Q: What does PBE+D3(BJ) give for a neutral Se vacancy in Bi4Te2Se in R-3m (28-atom cell)?
A: The calculated occupied-unoccupied gap is 0.000 eV.